Computed values

PBEsol ΔSCF on r2SCAN+rVV10 geometries gives a C atom (bonded to 2 H, C and Zn) of intact adsorbed ZnEt2 on hydroxylated m-HfO2(-111) slab with 2.3 singly coordinated and 2.3 bridge-bonded OH groups per nm² of surface (coverage = 0.76/nm2) (remark: not checked against measurements) a core-level C 1s binding-energy shift (relative to C bonded to 2 H, C and Zn in gaseous ZnEt2) of -1.13 eV.
HSE06 ΔSCF on r2SCAN+rVV10 geometries gives a C atom (in C6H19N3Sb; bonded to 3 H and N; C-N 1.45 Å; one of 4 alike) of reacted Sb(NMe2)3 (turned into C6H19N3Sb (with H from the slab, on O)) on (101) face of alpha-cristobalite SiO2 carrying 4.9 hydroxyls per square nanometre as single silanols (coverage = 0.61/nm2) (remark: not checked against measurements; other products may be lower; less sure, as electrons probably drifted into a level that the hole pulls down) a core-level C 1s binding-energy shift (relative to C bonded to 3 H and N in gaseous Sb(NMe2)3) of 0.26 eV.
HSE06 ΔSCF on r2SCAN geometries predicts that a complex of substitutional boron and substitutional boron in cubic diamond (C) (charge 0, atom: C with 4 C at 1.54 to 1.57 Å, 2.4 Å from the defect) (remark: such values missed their lab check) has a core-level C 1s binding-energy shift (relative to the perfect crystal) of 0.12 eV.
PBEsol ΔSCF on r2SCAN+rVV10 geometries gives a C atom (bonded to 2 H and 2 C; one of 2 alike) of intact adsorbed Ru(EtCp)2 on clean amorphous InGaZnO4 (coverage = 0.86/nm2) (remark: not checked against measurements; one small patch, and a learned potential made the glass; a bond of the surface opens) a core-level C 1s binding-energy shift (relative to C bonded to 2 H and 2 C in gaseous Ru(EtCp)2) of 1.09 eV.